{"compound": "PdCu2Al", "space_group": "F-43m, cubic", "method": "BEEF-vdW", "N(E) within ~0.2 eV of E_F [states/eV per atom]": 0.330, "mean Fermi speed [10⁵ m/s]": 10.50, "direction-averaged Drude plasma frequency [eV]": 8.490, "orientationally averaged ρλ figure of merit [10⁻¹⁶ Ω m²]": 7.287}
{"compound": "CdAg", "space_group": "I4_1/amd, tetragonal", "method": "r2SCAN+SOC", "N(E) within ~0.2 eV of E_F [states/eV per atom]": 0.265}
{"compound": "HfCuAg", "space_group": "I4mm", "method": "vdW-DF-C09", "N(E) within ~0.2 eV of E_F [states/eV per atom]": 0.581, "mean Fermi speed [10⁵ m/s]": 2.808}
{"compound": "ordered Ge0.5Si1.5C3", "space_group": "Cm, monoclinic", "system": "at 10 GPa", "method": "PBEsol", "N(E) within ~0.2 eV of E_F [states/eV per atom]": 0.164}
{"compound": "Cu3Au-type NbIr3", "method": "TASK", "N(E) within ~0.2 eV of E_F [states/eV per atom]": 0.325, "mean Fermi speed [10⁵ m/s]": 7.052}
{"compound": "RuIrGa2", "space_group": "P4/mmm, tetragonal", "method": "LDA (VWN)", "remark": "doubtful: the average over energy may be far from the value at the Fermi level itself, and can even change the other way", "N(E) within ~0.2 eV of E_F [states/eV per atom]": 0.466}
{"compound": "TiW2C2", "space_group": "Immm, orthorhombic", "system": "on the lattice of TiNb2C2", "method": "BEEF-vdW", "N(E) within ~0.2 eV of E_F [states/eV per atom]": 0.485}
{"compound": "Nb2GaC", "space_group": "R-3m, rhombohedral", "method": "r2SCAN", "N(E) within ~0.2 eV of E_F [states/eV per atom]": 0.433, "mean Fermi speed [10⁵ m/s]": 5.037, "direction-averaged Drude plasma frequency [eV]": 4.955, "ħω_p,ab [eV]": 4.965, "intraband plasma energy for polarisation parallel to the c axis [eV]": 4.934, "orientationally averaged ρλ figure of merit [10⁻¹⁶ Ω m²]": 11.92}
{"compound": "NbPt2", "space_group": "P6/mmm, hexagonal", "system": "at 12 GPa", "method": "vdW-DF-cx", "N(E) within ~0.2 eV of E_F [states/eV per atom]": 1.150, "mean Fermi speed [10⁵ m/s]": 4.372}
{"compound": "WPd2Ag", "space_group": "P4/mmm", "method": "LDA", "N(E) within ~0.2 eV of E_F [states/eV per atom]": 0.479, "mean Fermi speed [10⁵ m/s]": 5.473}
{"compound": "Ti2Ta", "space_group": "Cmcm, orthorhombic", "method": "r2SCAN", "N(E) within ~0.2 eV of E_F [states/eV per atom]": 1.159}
{"compound": "Li3Ga", "space_group": "Fm-3m", "method": "MS2", "N(E) within ~0.2 eV of E_F [states/eV per atom]": 0.391, "mean Fermi speed [10⁵ m/s]": 8.203}
{"compound": "AuF2", "space_group": "Cmce, orthorhombic", "system": "+2% uniaxial strain along [001]", "method": "HISS", "N(E) within ~0.2 eV of E_F [states/eV per atom]": 0.312}
{"compound": "AuAsTe", "space_group": "Cm, monoclinic", "method": "LDA", "N(E) within ~0.2 eV of E_F [states/eV per atom]": 0.346}
{"compound": "Cr3Co4Zn", "space_group": "R-3m, rhombohedral", "method": "LDA", "N(E) within ~0.2 eV of E_F [states/eV per atom]": 1.015, "spin polarisation in the vicinity of the Fermi level [%]": 86.30, "maximum site-projected spin moment [μB]": 1.461}
{"compound": "TaV3C2N2", "space_group": "P3m1", "method": "r2SCAN", "N(E) within ~0.2 eV of E_F [states/eV per atom]": 0.710}